Computed values

compound & space group & system & theory & remark & result \\
\hline
bare W(110) & - & Cl atom (bonded to 3 W of the surface) of reacted SiH3Cl (split into SiH3 (on W) and Cl (on W)), coverage 0.88 per nm² & PBEsol ΔSCF on r²SCAN+rVV10 geometries & its lab check passed, but had no case like this; other products may be lower & Cl 2p3/2 binding energy (referenced to the Fermi level, calibrated to one measured line) 199.70 eV \\
cubic scandia & - & vacancy–nitrogen complex (V$_{\mathrm{O}}$–N$_{\mathrm{O}}$), in its lowest form at each charge & DFT-HSE06 & not checked against measurements & V$_{rel}$ (q = 0) 2.7 Å^3 \\
hcp Ru (21-31) twin boundary, Zn segregant & - & most stable site, one solute atom per 0.93 nm² & DFT-r2SCAN & - & minimum Zn-Ru distance from the solute 2.60 Å; q$_{Bader}$ of the Zn solute 0.29 e; Zn solute Voronoi volume 15.2 Å^3 \\
amorphous InGaO_x (In/Ga = 2/1) & - & In atom (bonded to 7 O; 3.62 Å from the defect) at interstitial H (charge -1; as H on metal; nearest metals In at 2.0 Å, In at 2.0 Å, Ga at 3.0 Å, Ga at 3.2 Å and In at 3.5 Å) & HSE06 on r²SCAN geometries & such values missed their lab check, which had only other elements; a learned potential made the glass; usually not the lowest form at this charge; includes a lasting rearrangement of the glass & indium-115 quadrupolar coupling C_Q 116 MHz \\
elementary reaction Ta(NH$_2$)I$_3$* + H* → Ta(NH$_2$)I$_2$* + HI* on ε-TaN(10-11) with N termination & - & - & harmonic transition-state theory on r²SCAN+rVV10//rev-vdW-DF2 & the same calculation in rev-vdW-DF2 missed its lab check on barriers; the path's real top is probably higher; only an estimate, as no saddle converged & log10(k$_f$/s⁻¹) at 200 °C, per site at unit coverages -10.5; log10(k$_f$/s⁻¹) at 300 °C, per site at unit coverages -6.4; log10(k$_f$/s⁻¹) at 400 °C, per site at unit coverages -3.5; log₁₀(k_−1/s⁻¹), reverse step, per site with θ = 1 for each reacting adsorbate, T = 300 °C 11.7 \\
amorphous phase of In-Ga-Zn-O with 1:3:6 cation stoichiometry & - & Ga atom (bonded to 4 O; 3.45 Å from the defect) at interstitial H (charge +1; as a hydroxyl; nearest metals Zn at 2.3 Å, Zn at 2.4 Å, Zn at 2.8 Å, Zn at 2.9 Å and In at 2.9 Å) & HSE06 on r²SCAN geometries & such values missed their lab check; a learned potential made the glass; the sign means little, as η is near 1 & C_Q(⁷¹Ga) 20.3 MHz \\
cubic yttria & - & substitutional indium on the yttrium site (In$_{\mathrm{Y}}$), on the 8a site with 6 O neighbours at a mean 2.28 Å & DFT-HSE06 & - & distance between In and its nearest neighbor O in the 0 charge state 2.23 Å; In dopant offset from the lattice site at q = 0 0.00 Å; distance between In and its nearest neighbor O in the -2 charge state 2.61 Å; In dopant offset from the lattice site at q = -2 0.34 Å \\
O3 adsorbed on bare amorphous HfO2 & - & coverage 0.84 per nm², intact & r²SCAN+rVV10 & one small patch, and a learned potential made the glass & substrate deformation energy E$_{def}$,sub 1.47 eV; adsorbate deformation energy 0.68 eV; adsorbate-surface interaction energy E$_{int}$ at the adsorbed geometry -3.66 eV; change in nonlocal dispersion energy on adsorption -0.21 eV; zero-point vibrational energy difference upon adsorption 0.06 eV; highest adsorbate harmonic frequency 1125 cm⁻¹ \\
amorphous InZnO_x (In/Zn = 1/5) & - & Zn atom (neighbours O at 1.90, 1.91 and 2.00 Å; nearest metal Zn at 3.03 Å; 2.76 Å from the defect) at an O vacancy (charge +2; the missing O was bonded to 3 In and 1 Zn; nearest metals In at 2.3 Å, In at 2.4 Å, In at 2.7 Å, Zn at 2.8 Å and Zn at 3.2 Å) & HSE06 on r²SCAN geometries & such values missed their lab check; a learned potential made the glass & nuclear quadrupole coupling constant C_Q of ⁶⁷Zn 48.5 MHz; EFG asymmetry parameter η 0.52 \\
the reaction CH3NC(CH3)NCH* → CH2NC(CH3)NCH* + H* on Al/Ru-terminated RuAl(110) & - & - & rev-vdW-DF2 & not checked against measurements & energy change of the surface reaction, each species adsorbed on its own -0.03 eV \\
H$_2$* → 2 H* on aluminum/rhodium-terminated RhAl(110) precovered with 4.9 iodine atoms per square nanometre & - & 1.01 nm² cell & RPBE//rev-vdW-DF2 & - & energy barrier for the surface reaction from the adsorbed initial state 0.06 eV; reverse activation barrier from the separately adsorbed products 0.53 eV; apparent activation barrier, referenced to the gas-phase reactant 0.13 eV; transition-state energy relative to that on the clean surface, both referenced to the gas phase 0.41 eV \\
titanium disilicide & No. 70 & freestanding 0.62 nm thick membrane with (010) surface orientation, made, with a the shortest axis and c the longest, 9 atomic layers, both faces Si-terminated and cut 0.72 Å above the next Ti layer, with 4.9 O atoms/nm² adsorbed in an ordered layer on the top face, 300 K, current along [100] & PBEsol on rescaled r²SCAN geometries & not checked against measurements; very sensitive to the Fermi level & Sharvin conductance per width G$_{Sh}$/W at a Fermi-level offset of -0.2 eV 2.45 G₀/nm; Sharvin conductance per width G$_{Sh}$/W at a Fermi-level offset of -0.1 eV 1.77 G₀/nm; Sharvin conductance per width G$_{Sh}$/W at a Fermi-level offset of +0.1 eV 3.05 G₀/nm; Sharvin conductance per width G$_{Sh}$/W at a Fermi-level offset of +0.2 eV 3.22 G₀/nm \\
IrAl & No. 221 & He bound to the Ir vacancy & DFT-r2SCAN & not checked against measurements; the real crystal is probably full of vacancies, unlike this ideal one & base-10 logarithm of the number of vacancies per host atom needed to bind half of the helium atoms at 100 °C -58.1; base-10 logarithm of the number of vacancies per host atom needed to bind half of the helium atoms at 400 °C -32.0; base-10 logarithm of the number of vacancies per host atom needed to bind half of the helium atoms at 800 °C -19.9 \\
wurtzite beryllium oxide & - & substitutional boron on the beryllium site (B$_{\mathrm{Be}}$), net spin 1 μB at charge 0 and 0 μB at charge -1 & DFT-r2SCAN & one charge is never the lowest (negative U); this method missed its lab check & ε(0/-1) − E$_v$ 6.05 eV; E$_c$ − ε(0/-1) 2.50 eV \\
PtSi & Pnma & off-center Cl on Pt's site & DFT-r2SCAN & not checked against measurements; the crystal distorts easily, so it may depend on the cell & formation energy relative to the most stable Cl site in the extreme Pt-rich limit, where a native defect has zero formation energy 0.96 eV; defect formation energy relative to the lowest-energy Cl site, with chemical potentials halfway between their extremes 0.40 eV \\
reaction AlH(hfac)* → Al(hfac)* + H* on Al/Cu-terminated θ-CuAl2(101) & - & hfac: hexafluoroacetylacetonate & RPBE//rev-vdW-DF2 & - & energy barrier for the surface reaction from the adsorbed initial state 0.58 eV \\
monoclinic zirconium dioxide & - & hydrogen–scandium complex (H$_{\mathrm{i}}$–Sc$_{\mathrm{Zr}}$), charge -1, spin 1/2, about C1 symmetry, nucleus: Zr with 7 O at 2.04 to 2.29 Å, 3.39 Å from the atom with the most spin & DD-PBE0 on HSE06 geometries & not checked against measurements; this charge is never the stable one & quadrupole interaction constant eQV_zz/h for zirconium-91 -20.8 MHz \\
hydroxylated α-Al$_2$O$_3$(0001) surface with 15.3 bridging OH groups per nm² & - & C atom (in a molecule with no bond to the surface; bonded to 3 H and C; one of 8 alike) of intact adsorbed Hf(NEt2)4, coverage 0.73 per nm² & r²SCAN+rVV10 & - & bond distance R(C–H) 1.09 Å; length of the C–C bond 1.53 Å; height above the topmost non-hydrogen atom of the adsorbate-free surface 3.1 Å \\
fluorinated rutile GeO2(110), with 5.6 terminal F and 5.6 bridging F per nm² & - & recoil ejection of GeF from the surface, kick along the outward normal to the group GeF as a whole with ligands that it shared with its neighbours, which has 4 Ge-O, 1 Ge-F and 1 F-Ge bonds to the surface and whose Ge lies 1.96 Å below the highest atom, 1.07 nm² cell at 0 K, one trajectory after a recoil of 18.0 eV, the departing fragment being the kicked atoms with any ligands that hung on them, less any that have broken away & r²SCAN molecular dynamics & - & fragment rise at 8.77 fs 0.53 Å; fragment rise at 18.69 fs 1.04 Å; fragment rise at 30.06 fs 1.56 Å; fragment rise at 42.26 fs 2.03 Å; fragment rise at 57.77 fs 2.53 Å; fragment rise at 79.45 fs 3.06 Å \\
reaction Ir(MeCp)(chd)* → Ir(chd)* + (MeCp)* on Ir(111) precovered with 5.6 CO per nm² & - & 1.61 nm² cell, chd: 1,3-cyclohexadiene & rev-vdW-DF2 & this method puts whole depositions too far uphill; includes a transfer of charge that depends on the cell, and is probably overstated & energy change of the surface reaction, each species adsorbed on its own -2.68 eV \\
gaseous MoCl3(NH2) & - & name: amidotrichloromolybdenum & binary-encounter-Bethe (BEB) theory on G0W0 levels//ωB97X-D3(BJ) & not checked against measurements & total ionisation cross section σ$_{ion}$ for 70 eV electrons 18.3 Å²; total ionisation cross section σ$_{ion}$ for 100 eV electrons 17.6 Å²; total ionisation cross section σ$_{ion}$ for 200 eV electrons 13.8 Å²; total ionisation cross section σ$_{ion}$ for 500 eV electrons 7.99 Å²; total ionisation cross section σ$_{ion}$ for 1000 eV electrons 4.81 Å² \\
interstitial O near the interface of SiO2 on Si(110) & - & 5.7 Å into the amorphous SiO2 from interface 2, bonded to 1 H + 1 O at charge 0, bonded to 1 H + 1 Si at charge -2, Fermi level at the VBM of Si, against O2 molecules & DFT-HSE06 & one site in one model; not converged with the cell's size; not checked against measurements & formation energy (q = -2) 2.70 eV \\
O diffusing outward at the Pt(111) surface & - & the most weakly bound atom of an adsorbed layer of 10.6 O atoms/nm² (5 per cell), with the others left on the surface, from its most stable site up to 2.15 Å deep to that on the surface & RPBE on rescaled rev-vdW-DF2 geometries & not checked against measurements; the layer reconstructs the surface, and other reconstructions may be lower & ZPE-uncorrected overall barrier 0.89 eV \\
chlorine-terminated silicon (111) with one Si-Cl bond per top-layer atom & - & etch step (*Si)3SiCl + NH3(g) → (*Si)3Si(NH2) + HCl(g) (NH3 replacing Cl), 1.15 nm² cell & HSE06-D3(BJ)//r²SCAN+rVV10 with a CCSD(T) cluster correction & not checked against measurements & reactant adsorption energy (negative if bound) -0.12 eV; energy of the separated products relative to the separated reactants 0.39 eV; final-state energy relative to the separated reactants (products still adsorbed) 0.17 eV; desorption energy of the gas-phase product 0.22 eV \\